Computed values

Compound, Symmetry, System, Functional, Hydrogen adsorption energy calculated with the HSE06 hybrid functional [eV]
Rb3VSe4, I-43m, "(110) surface, slab: large", the study of adsorption in HSE06 (starting from r²SCAN's structures), 0.20
(001)-oriented ordered Ta₀.₅Nb₀.₅C surface, P4/nmm, -, the study of adsorption in HSE06 (starting from r²SCAN's structures), 0.14